Computed values

- hexagonal ordered Ga0.75Al0.25Se (P63mc): HSE06, with r2SCAN's spin-orbit correction calculated absorber band gap in the cell 1.81 eV
- tetragonal Ga1 Ti3 Zn2 (P4/mmm): r2SCAN ΔH_f -0.35 eV per atom